Simulation summary

[HSEsol] CuFeSe2 in P-4m2: theoretical min. direct gap = 1.41 eV, theoretical energy gap including spin-orbit interaction = 1.26 eV, ρ = 5.52 g/cm3, energy above the convex hull of competing phases = 27 meV/atom [measured: CuFeSe2 (eskebornite, Pm-3m): density = 5.44 g/cm³ (calculated from X-ray cell)]
[r²SCAN] Fe2Ga2AlN5 in I-4m2: ρ = 5.22 g/cm3, energy above the convex hull of competing phases = 33 meV/atom, E_coh per atom = 4.87 eV/atom